Computed values

KMnMoO₄F (Pna2₁, No. 33) | r2SCAN meta-GGA | energy gain of the most stable altermagnetic configuration over the lowest non-altermagnetic one -0.6 meV per magnetic atom
V₃As₂Se₃ (P2₁/m, No. 11) | HSE06+D3 (remark: the magnetic order is undecided) | net magnetization 0.00 μB/atom
Mn₂Al₃Si₂ (I4/mmm, No. 139) | r2SCAN meta-GGA | shear modulus μ 102 GPa | elastic modulus (E) 254 GPa
Li₂RuNbO₆ (R3, No. 146) | r2SCAN meta-GGA | ρ_calc 4.96 g/cm3 | energy relative to competing phases 29 meV atom⁻¹ | cohesive energy 5.40 eV/atom
HoTi₂Al (Cmcm, No. 63) | r2SCAN meta-GGA (remark: 4f moments left out) | net magnetization 0.00 μB/atom
MgGa₂ (Immm, No. 71), NSP calculation | r2SCAN meta-GGA | ρ_calc 4.93 g/cm3 | cohesive energy 2.51 eV/atom | electronic DOS g(EF) 0.346 per eV per atom
NbCr₄C₃ (R3̄m, No. 166), (101̄4) slab | r2SCAN meta-GGA | surface energy σ 2.23 J/m^2
Sr₃Fe₃N₅ (P1̄, No. 2) | r2SCAN meta-GGA | maximum local magnetic moment 3.04 Bohr magnetons | saturation magnetic polarisation Js 0.00 T | energy gain of the FM state over the most stable alternative spin configuration -544 meV per magnetic atom
K2TlInO4 (R-3m) | HSE06 hybrid DFT | calculated VBM–CBM gap 2.56 eV
KClO₃ (P6̄, No. 174) | r2SCAN meta-GGA | net magnetization 0.00 μB/atom
Fe₃Al₂B₂ (Cmmm, No. 65) | r2SCAN meta-GGA (remark: the magnetic order is undecided) | net magnetization 0.00 μB/atom
YZnGaO₄ (C2/m, No. 12) | r2SCAN meta-GGA | volume per atom 12.2 Å³ per atom
Fe₅Co₂Al₇ (P2/m, No. 10), (101̄) slab | r2SCAN meta-GGA | surface energy σ 2.32 J/m^2
TaW₇ (P4/mmm, No. 123) | r2SCAN meta-GGA | ΔHf -0.05 eV/atom
Ru₃AlSb₄ (Pm, No. 6) | r²SCAN+rVV10 | ρ_calc 8.73 g/cm3 | energy relative to competing phases 99 meV atom⁻¹ | cohesive energy 4.67 eV/atom | electronic DOS g(EF) 0.28 per eV per atom
NiV₂O₅ (P1̄, No. 2) | r²SCAN+U | ΔHf -2.17 eV/atom
Sc2Sn (P4/nmm) | the RPA on formation and cohesion (on r²SCAN's orbitals) (remark: from white Sn) | formation energy from exact exchange plus RPA correlation (EXX+RPA) -0.65 eV/atom
PbAuInO₅ (P4̄c2, No. 116) | r²SCAN+rVV10 | ρ_calc 10.28 g/cm3 | energy relative to competing phases 61 meV atom⁻¹ | cohesive energy 3.98 eV/atom | electronic DOS g(EF) 0.07 per eV per atom
Ca₃YW₆Si₈ (P1, No. 1) | r2SCAN meta-GGA | ρ_calc 8.52 g/cm3 | energy relative to competing phases 47 meV atom⁻¹ | cohesive energy 5.68 eV/atom | electronic DOS g(EF) 0.30 per eV per atom
Cu₃NiO₅ (P1, No. 1) | r²SCAN+U | volume per atom 9.6 Å³ per atom
Al₃CO₂ (P3, No. 143) | r²SCAN+rVV10 (remark: the magnetic order is undecided) | maximum local magnetic moment 0.05 Bohr magnetons | abs(P(EF)) 26 %
La5Ni2As (P21/c) | r2SCAN meta-GGA | ΔHf -0.57 eV/atom
FeRu (P6₃/mmc, No. 194) | r2SCAN meta-GGA | maximum local magnetic moment 2.94 Bohr magnetons | saturation magnetic polarisation Js 0.00 T | abs(P(EF)) 0.00 % | energy gain of the FM state over the most stable alternative spin configuration -187 meV per magnetic atom
AuGaHfS₄ (Imma, No. 74) | r²SCAN+rVV10 | ΔHf -0.85 eV/atom
Mn3CuPo4 (Pccm), (010) surface, no spin | r2SCAN meta-GGA | WF 4.75 eV
AgZn₂(PO₄)₂ (I4cm, No. 108) | r2SCAN meta-GGA | maximum local magnetic moment 0.41 Bohr magnetons | saturation magnetic polarisation Js 0.00 T | energy gain of the FM state over the most stable alternative spin configuration -62 meV per magnetic atom
La₂SbO₅ (P2₁/c, No. 14) | r²SCAN+rVV10 | net magnetization 0.00 μB/atom
MnFeF5 (Cmcm), (001) surface | r²SCAN+U (remark: perhaps lowered by a distortion) | surface energy σ 0.50 J/m^2
AlTiTaO6 (P42nm) | r2SCAN meta-GGA | ΔHf -3.24 eV/atom
TaCo₂Zn (Fm3̄m, No. 225) | r2SCAN meta-GGA | ρ_calc 11.76 g/cm3 | energy relative to competing phases -84 meV atom⁻¹ | cohesive energy 4.94 eV/atom | electronic DOS g(EF) 0.27 per eV per atom
CdFe₂Mo₂O₁₀ (P2₁/c, No. 14) | r²SCAN+U | net magnetization 0.00 μB/atom
Mn3Te2Cl4 (Pnnm) | r²SCAN+rVV10 | bulk elastic modulus 44 GPa